First-principles data

Formula  Space group  Case  Method  Remark  Result
FeB  Cmcm  -1.2% equibiaxial strain in (001)  r²SCAN  -  longest Fe bond length in the first coordination shell 2.156 angstrom; ε⊥ (normal to the (001) plane) 0.723 %
AuCo2Fe2Ti  Imm2  -1% equibiaxial strain in (001)  r²SCAN  doubtful  longest Fe bond length in the first coordination shell 2.398 angstrom; ε⊥ (normal to the (001) plane) 0.902 %
FeAl  Imma  at 4 GPa  r²SCAN  doubtful: the cells may differ in a second way, such as a distortion that only some of them made, so their differences needn't come from the stated change  longest Fe bond length in the first coordination shell 3.106 angstrom; relative volume variation -2.009 %
FeAs2  Pnnm  -  r²SCAN  -  longest Fe bond length in the first coordination shell 2.361 angstrom